Within r2SCAN, MgZnO2 (Pmc21) with Zr on 6.25% of the Mg sites (1.3×10²¹ cm⁻³) (ordered alloy, periodic array of neutral dopants, at the undoped r2SCAN lattice, no spin-orbit coupling) (remark: not checked against measurements) is found to have a centroid of the lowest Zr d-derived conduction-band level above the VBM of 4.91 eV, a low-energy edge of the lowest zirconium d level in the conduction band above the valence-band edge of 4.81 eV, an upper edge of the lowest Zr d-derived band in the conduction band, above the VBM of 5.03 eV, an occupation of the first Zr d level within the conduction band of 0.0 % and a Zr character of the lowest Zr d-derived conduction-band level of 74 %.